formula	symmetry	system	method	volume [Å3/atom]
Be₃HgO₄	I4̄2m, tetragonal	-	PBEsol+U	9.0
Cu₃TaAs₂I₂	Cmm2, orthorhombic	-	PET-MAD-S 1.6 (machine-learned potential)	25.3
Ti₂C	Fd3̄m, cubic	-0.8% biaxial strain in the (110) plane	PBEsol	12.9
Co₃Zn₃As₂	Pmm2, orthorhombic	-	PBEsol	13.5